Simulation summary

[rev-vdW-DF2] SiH3CH3* → SiH2CH3* + H* over Si-terminated TaSi2(10-12) in the presence of 7.9 CH3 per nm², 1.53 nm² of surface per periodic cell (remark: this method missed its lab check on clean surfaces' barriers; the surface itself rearranges; the layer rearranges into a higher form than its reference, and a lower one may exist; an adsorbed state may be short-lived; the layer has a lower arrangement that the search missed; counts from the reactant's rearranged layer; the top may be too high, as its layer is in a higher form than the reactant's; only an estimate, as no saddle converged): reverse activation barrier from the separately adsorbed products = 0.74 eV
[HSE06 on r²SCAN geometries] silicon carbide (space group #186), Ta_Si at the Si core of the Frank partial bounding an intrinsic stacking fault, 4H polytype, b = 1/4[0001], line direction ⟨11-20⟩, fault plane (0001), lowest-energy core found, one defect every 12.3 Å along the line (remark: the same calculation in r2SCAN missed its lab check in Si): binding energy to the dislocation (positive if they attract, charge +1) = 1.25 eV, binding energy to the dislocation (positive if they attract, charge 0) = 1.80 eV
[r²SCAN] amorphous In-Ga-Zn oxide (In:Ga:Zn = 2:1:2), Zn atom (neighbours O at 1.92, 1.96, 1.98 and 2.04 Å; nearest metal Ga at 3.25 Å; 3.1 Å from the defect) at interstitial H (charge +1; as a hydroxyl; nearest metals Zn at 2.4 Å, In at 2.7 Å, In at 2.7 Å, In at 2.8 Å and Zn at 2.9 Å) (remark: such values missed their lab check; a learned potential made the glass): quadrupole coupling C_Q of ⁶⁷Zn = -13.5 MHz, field-gradient asymmetry η = 0.19
[ωB97M-V/SMD//B3LYP-D4] the first transition state in the aqueous cleavage of the Ge-O bond of Ge(OH)3-OH by acid hydrolysis with H3O⁺, 3 further explicit waters, etchant at 1 mol/L, associative path; at this point: Ge-O forms and H transfer: Ge-O Wiberg bond order (bond to the leaving group) = 0.56, intrinsic atomic orbital charge on the central Ge = 1.75 e, intrinsic atomic orbital charge on the leaving O = -0.76 e, Ge-O Wiberg bond order (forming bond) = 0.30
[optB88-vdW//rev-vdW-DF2] atomic N adsorbed on Mo(110) precovered with 1.1 PhMe per nm², 1.75 nm² of surface per periodic cell (remark: the same calculation in rev-vdW-DF2 missed its lab check on clean surfaces): formation energy (against NH3(g) and H2(g)) = -1.05 eV
[r²SCAN+rVV10//rev-vdW-DF2] decomposition Si(CH3)3(N(C(CH3)(NCH3))(CH3))(a) → Me-amd(a) + Si(CH3)3(a) on Co (0001), Me-amd: N,N'-dimethylacetamidinate (remark: the same calculation in rev-vdW-DF2 missed its lab check): activation barrier from the adsorbed reactant = 0.97 eV, energy of the transition state relative to the gas-phase reactant = -0.69 eV
[DD-RSH-CAM] Al4Sb3As (space group P-43m), Pd on Al's site, an ordered alloy: zero phonon line (electron capture at charge 0) = 0.84 eV, relaxation energy (electron capture at charge 0) = 0.18 eV, mean phonon energy (electron capture at charge 0) = 22 meV, lower bound on the Huang Rhys factor (electron capture at charge 0) = 8.0, classical barrier to nonradiative capture (electron capture at charge 0) = 0.62 eV, emission peak if radiative (electron capture at charge 0) = 0.66 eV
[BEEF-vdW + harmonic transition-state theory on rescaled rev-vdW-DF2 geometries and vibrations] inward hopping of N atoms at the stepped (211) facet of Rh, θ_N = 9.9 nm⁻² (7 atoms/cell), least-bound atom, IS: lowest subsurface minimum at depth ≤ 2.15 Å, FS: lowest minimum at depth 2.15–4.3 Å, rest of the adlayer still adsorbed (remark: not checked against measurements; a whole plane shifted sideways, so it may depend on the slab's size): log10 of the rate constant in s⁻¹ (200 °C) = 0.1, log10 of the rate constant in s⁻¹ (300 °C) = 2.4, log10 of the rate constant in s⁻¹ (400 °C) = 3.9
[HSE06] diamond cubic silicon (space group #227), B_Si–C_i pair, total magnetization (μB): 0 for q = +1, 1 for q = 0 (remark: one vibration describes it poorly; from an extrapolated curve; such values missed their lab check): Huang Rhys factor (charge 0, from the geometry of charge +1) = 34
[r²SCAN] amorphous InGaZnO_x (In/Ga/Zn molar ratio 10/1/1), In atom (bonded to 6 O at 2.10 to 2.41 Å), non-defective cell, melt-quench realization 5 (remark: such values missed their lab check, which had only other elements; a learned potential made the glass): quadrupole coupling C_Q of ¹¹⁵In = 228 MHz, field-gradient asymmetry η = 0.31
[LAK on r²SCAN geometries] InAlP2(P-4m2):Te_P 6.25%, 1.4×10²¹ cm⁻³, ordered alloy phase, periodic dopants in the neutral charge state, undoped r2SCAN lattice vectors, spin-orbit effects omitted (remark: not checked against measurements): number of free electrons per dopant = 1
[HISS] N_O centre near the interface of Al2O3-capped Al0.25Ga0.75N(0001), 2.9 Å into the amorphous Al2O3 from interface 2, the N face, (000-1), of Al0.25Ga0.75N against Al2O3, at a site bonded to 3 Al, Fermi level at the VBM of Al0.25Ga0.75N, against N2 molecules and O2 molecules (remark: one site in one model; not checked against measurements): formation energy (charge 0) = 5.75 eV, formation energy (charge -1) = 8.15 eV
[r²SCAN with HSE06 band edges] Al8SbAs7 (space group #216), Mo_i defect, chemically ordered alloy, elemental reservoirs (Δμi = 0 for all species) (remark: a lower state may be missing; not checked against measurements): formation energy with Fermi level in mid gap = 2.70 eV, most stable charge with Fermi level in mid gap = 1 e
[r²SCAN on HSE06 geometries] wurtzite gallium nitride (space group #186), Cr_Ga defect, charge -1, spin 2, about C3v symmetry, nucleus: Ga with 4 N at 1.92 to 1.97 Å, 3.17 Å from the atom with the most spin, mean of 3 alike: quadrupole coupling eQVzz/h of ⁶⁹Ga = -9.67 MHz, net spin on the atom (in its Voronoi cell) = 0.012 electrons
[r²SCAN with a full core hole] amorphous InGaZnO_x (In/Ga/Zn molar ratio 3/2/1), O atom (neighbours Ga at 1.90 Å (which has 4 O), Ga at 1.99 Å (4 O), In at 2.26 Å (6 O), In at 2.41 Å (6 O)), no defects, quench #3, broadening = 1 eV, energy calibrated to expt. ZnO peak (remark: such values missed their lab check; a learned potential made the glass): onset of the O K-edge absorption (where the cross-section reaches 0.25 Mb) = 532.45 eV, centroid of the O K-edge absorption (over 528 to 548 eV) = 538.05 eV, peak energy of the O K-edge absorption (1st of 2 peaks) = 534.3 eV, peak energy of the O K-edge absorption (2nd of 2 peaks) = 536.8 eV
[r²SCAN ΔSCF on r²SCAN+rVV10 geometries] pristine (10-10)-oriented slab of wurtzite-phase ZnO, C atom (in CH3; bonded to 3 H, and to Zn of the surface) of the adsorbed product of the step AlMe3 → AlMe2* + Me*, areal coverage of 0.75 per square nanometer (remark: its lab check passed, but had no case like this; the product may have lower forms): core-level C 1s binding energy (from the vacuum level of the adsorbate-free surface, calibrated to one measured line) = 287.87 eV
[r²SCAN+rVV10] bare bixbyite Y2O3(111), reaction Y* + TaF5(g) → [1 Ta in Y's place, with 2 F adsorbed]* + YF3(g) at a top Y atom (originally bonded to 5 O), 1.94 nm² cell (remark: not checked against measurements): reaction energy of the conversion = -2.92 eV
[PBEsol + non-self-consistent spin-orbit coupling on rescaled r²SCAN geometries] ditantalum nitride (space group #164), isolated 1.78 nm thick (10-10) slab, 20 atomic planes, both surfaces truncated at the Ta plane 0.89 Å above the next Ta plane (remark: functionals differ widely on its moments): density of states at the Fermi level = 0.569 states/(eV atom)
[r²SCAN on r²SCAN+rVV10 geometries] (0001) surface of AlN with three fluorine atoms for every four outermost aluminum atoms, surface Al atom (bonded to 3 N, and to C of the adsorbate; 1.8 Å below the adsorbate-free surface's top heavy atom) beside reacted InMe3 (split into C2H6In (on Al and F) and CH3 (on Al)), areal coverage of 1.00 per square nanometer (remark: the slab has an unscreened polarization field; other products may be lower): Bader charge of Al (ground state) = 2.39 e, Bader charge of Al (with the core hole, counting its charge) = 2.56 e
[DD-RSH-CAM + a hydrogenic model with r²SCAN's band mass] cubic gallium antimonide, Ca_Ga defect (remark: an unsure finite-size correction; spin-orbit coupling matters here, and is left out; this method missed its lab check): transition level above valence band (0/-1) = 0.02 eV, transition level below conduction band (0/-1) = 1.00 eV
[PBE0-D3(BJ)/SMD//B3LYP-D4] aqueous Si-O scission with F⁻ as the etching species (SiF3-OSi(OH)3 cluster for SiO2), 1 extra explicit H2O, 1 M etchant, associative mechanism (remark: this method missed its lab check; with so few waters the barrier may be far off): Gibbs energy barrier at 25 °C (largest rise from the reactants or any minimum reached first) = 71.7 kJ/mol, log10 of the Eyring rate per bond in s⁻¹ (25 °C, 1 mol/L of etchant) = 0.2
[r²SCAN] cubic calcium fluoride, F_i–H_i pair, charge 0, C3v symmetry, atom: the defect's H, with 1 F and 3 Ca as neighbours: distance H···F (to the nearest acceptor that the F-H faces) = 1.33 Å, distance F···F (to the nearest acceptor that the F-H faces) = 2.32 Å, angle F-H···F (to the nearest acceptor that the F-H faces) = 179 degrees
[rev-vdW-DF2] supported Ir3 cluster on low-cristobalite SiO2(101) covered with OSiMe3 at 2.4 groups/nm² and OH at 2.4 groups/nm², no reaction with the surface (remark: the same calculation in r2SCAN+rVV10 missed its lab check; may include a change of the surface itself; an atom lies within the surface; rests on an intact structure that is metastable against reacting with the surface; the flat form isn't level): energy of the heaped or upright form less the flat-lying form = 0.27 eV
[r²SCAN] amorphous Ga-Zn oxide (Ga:Zn = 1:1), O atom (bonded to 1 Ga and 3 Zn; 3.41 Å from the defect) at interstitial H (charge -1; as H on metal; nearest metals Zn at 1.7 Å, Zn at 1.7 Å, Zn at 3.2 Å, Ga at 3.3 Å and Ga at 3.3 Å) (remark: such values missed their lab check; a learned potential made the glass; usually not the lowest form at this charge): quadrupole coupling C_Q of ¹⁷O = -2.72 MHz, field-gradient asymmetry η = 0.76
[r²SCAN] an extra Y atom in amorphous Ru37Ta37N26, relaxed from the largest voids, mean over sites (remark: not checked against measurements; a learned potential made the glass): solution energy (against bulk Y) = -0.66 eV
[r²SCAN on HSE06 geometries] zinc-blende SiGe (space group F-43m), S on Si's site, an ordered alloy, charge +1, spin 1/2, about Td symmetry, nucleus: Ge with 4 Si at 2.40 Å, 7.75 Å from the atom with the most spin, mean of 12 alike: net spin on the atom (in its Voronoi cell) = 0.003 electrons
[ωB97M-V/C-PCM//B3LYP-D4] the aqueous oxidation of the Si-Ge bond of Si(OH)3-Ge(SiH3)3 (a cluster model of SiGe) by H2O2, 3 further explicit waters, etchant at 1 mol/L, multistep oxidation (remark: this method missed its lab check; ωB97M-V's barriers for Ge and SiGe are far above those from measured etch rates): Gibbs energy barrier at 25 °C (largest rise from the reactants or any minimum reached first) = 86.7 kJ/mol, log10 of the Eyring rate per bond in s⁻¹ (25 °C, 1 mol/L of etchant) = -2.4
[ωB97M-V/SMD//B3LYP-D4 with no outer waters] 1:1 complex formation in water (TeF3(OH) + HF ⇄ TeF4(H2O)) (remark: not checked against measurements, and ωB97M-V/SMD's mean absolute error on binding constants is 9.3 log units): log10 of the equilibrium constant at 25 °C = 0.8, standard Gibbs energy of reaction at 25 °C = -4.4 kJ/mol
[r²SCAN+rVV10] Si44O66 model of amorphous SiOₓ with x = 1.5, reaction Si-O + H2 → Si-H + H-O of one molecule with one Si-O bond, cleavage of one 1.66 Å bond selected for a low-lying TS, attacked Si coordinated to 2 O and 2 Si, departing O to 2 Si, bond angle 147° at that O (remark: this method missed its lab check on reaction energies; the glass is a bond-switching model): reaction energy (from the free gas and the empty glass, negative if favourable) = 0.97 eV
[r²SCAN+rVV10] P adatom on Fe(100) (remark: not checked against measurements): adsorption energy from the free atom (negative if bound) = -5.927 eV
[PW6B95-D3(BJ)//ωB97X-D3(BJ)] the gas-phase silylation Pt(CH3)2(cod) + SiH2Cl2 → Pt(SiHCl2)(CH3)(cod) + CH4, cod: 1,5-cyclooctadiene (remark: not checked against measurements): transition-state enthalpy at 298 K (relative to the separated reactants, singlet path, step 2 of 2) = 39.8 kJ/mol
[rev-vdW-DF2] CCHCHCCHC on the Mo/Si-terminated (110) surface of tetragonal MoSi2: net Bader charge on the adsorbate = -3.94 e, work function change on adsorption (one adsorbate per 1.25 nm²) = -0.19 eV, highest harmonic wavenumber of the adsorbate = 3038 cm-1